- PtCaSi in P213, #198, Sn_Si, 1 in 16: r2SCAN+SOC substitution energy E_sub 0.92 eV
- ZnCo2Zr in Fm-3m, #225, Al_Co, 1 in 16: SevenNet-l3i5 (machine-learned potential) substitution energy E_sub 0.01 eV